Simulation summary

Al1 Co4 Ga1 Ge1 In1 (space group No. 25); PBEsol; mean atomic volume: 12.4 Å^3/atom
K2NiF4-type Rb2ZnF4; HSE06; calculated minimum direct energy gap: 7.798 eV